Calculated properties

Calculations on ScAuGa [P63/mmc] with mBEEF yield a DOS within ~0.2 eV of E_F of 0.496 states/eV per atom.

With hybrid DFT (HSE06), we obtain for tetragonal Y2PtAl [P4/mmm, tetragonal] a DOS within ~0.2 eV of E_F of 0.330 states/eV per atom and an average electron speed at the Fermi level of 6.220 10⁵ m/s.